formula  space group  case  method  remark  highest Γ-point phonon frequency [cm⁻¹]
HgZnTe2  I-42d  at 4.5 GPa  r2SCAN  without LO-TO splitting  210
AgBSe2  I-42d  -  r2SCAN  without LO-TO splitting  578
monoclinic AgMnO2  C2/m  -  PBEsol  not the ground state; without LO-TO splitting  591
cubic ordered PbGe0.25Sn0.75  P-43m  -  r2SCAN  without LO-TO splitting  170
trigonal ordered PtS0.5Se1.25Te0.25  P3m1  -  rVV10  without LO-TO splitting  283
monoclinic NaO2Cl  C2/c  -  PBEsol  without LO-TO splitting  836
orthorhombic SrCaAuAl  Amm2  -  PET-OMAD-S (machine-learned potential)  without LO-TO splitting  267
Cs3Ag2I  P4/mmm  -  HSE06  without LO-TO splitting  67